Computed values

We ran HSE06 on r2SCAN geometries on an O atom (bonded to 2 In, 1 Ga and 1 Zn; 3.55 Å from the defect) at an O vacancy holding one H (charge +1; as H on metal; the missing O was bonded to 1 In and 3 Ga; nearest metals Ga at 2.0 Å, Ga at 2.3 Å, Ga at 2.4 Å, In at 2.5 Å and Ga at 3.7 Å) in amorphous InGaZnO4 (remark: such values missed their lab check; a learned potential made the glass) and found that its C_Q(¹⁷O) is -3.15 MHz.
We ran LAK on r2SCAN geometries on an O atom (bonded to 2 In and 1 Zn; to 3 In and 1 Zn without the defect; 2.55 Å from the defect) at an O vacancy holding one H (charge +1; as H on metal; the missing O was bonded to 1 In, 1 Ga and 2 Zn; nearest metals Ga at 1.7 Å, In at 2.2 Å, Zn at 2.9 Å, Zn at 3.0 Å and Zn at 3.0 Å) in amorphous multicomponent oxide with In, Ga and Zn cations in a mole ratio of 3:1:2 (remark: such values missed their lab check; a learned potential made the glass; includes a lasting rearrangement of the glass; the sign means little, as η is near 1) and found that its C_Q(¹⁷O) is 4.28 MHz.